Crystal  Case  Functional  Remark  ΔEr averaged over coverage from 0 to this value [eV]
H-passivated Ge(110) slab, one H per top Ge atom, with 4.4 HCl per square nanometre adsorbed on it  reaction HCl(g) → HCl(surface, split or whole), in-plane supercell area: 1.36 nm2  (RPA+rSE)@PBEsol//r2SCAN+rVV10  r2SCAN+rVV10 missed its lab check on metals; a rebuilt layer, which a real surface needn't reach  -0.32
Si(100) 2×1 with both atoms of every dimer bearing one Br, and F in place of 6.8 Br per nm²  reaction Br(surface) + 1/2 F2(g) → F(surface) + 1/2 Br2(g), in-plane supercell area: 1.18 nm2  HSE06//r2SCAN+rVV10  r2SCAN+rVV10 missed its lab check on metals  -2.53